DFT results

crystal	symmetry	method	result
NiFe2	Immm, no. 71	v2-sregTM	density of states within about 0.2 eV of the Fermi level 0.731 states/eV per atom; mean Fermi velocity 3.527 10⁵ m/s; spin polarisation near the Fermi level -59.97 %; largest spin moment on one atom 2.611 μB
Al4CoMn3	P4/mmm, no. 123	DFT (r2SCAN)	density of states within about 0.2 eV of the Fermi level 0.431 states/eV per atom; spin polarisation near the Fermi level -31.09 %; largest spin moment on one atom 2.836 μB